* In-doped a-Ti₀.₅₀(Si,Ge)0.50/Si₀.₅Ge₀.₅ contact sample 9 (dopant on Si site 1, plane 3, coordination: 2 Ge + 2 Si): DFT (r2SCAN) volume added by the dopant 6.10 Å³, energy left once the dopant is taken out 0.0017 eV, volume change left once the dopant is taken out, in size 0.64 Å³
* B-on-Ge defect in atomic layer 3 (site 3, next to 2 Ge and 2 Si atoms) of the Si₀.₅Ge₀.₅/amorphous Ti₀.₆₂(Si,Ge)0.38 junction, sample 1: DFT (r2SCAN) volume added by the dopant -13.1 Å³, energy left once the dopant is taken out 0.0012 eV, volume change left once the dopant is taken out, in size 0.34 Å³